Calculated properties

compound, symmetry, functional, result
Ba₃Tc₂O₉, R3̄m, r2SCAN meta-GGA, total magnetic moment per atom 0.14 Bohr magnetons per atom
Sc4CoCu2Al, R-3m, r2SCAN meta-GGA, imaginary part of the interband dielectric function at 0.5 eV 71; imaginary part of the interband dielectric function at 0.75 eV 43; imaginary part of the interband dielectric function at 1 eV 24; imaginary part of the interband dielectric function at 1.25 eV 15; imaginary part of the interband dielectric function at 1.5 eV 12; imaginary part of the interband dielectric function at 2 eV 13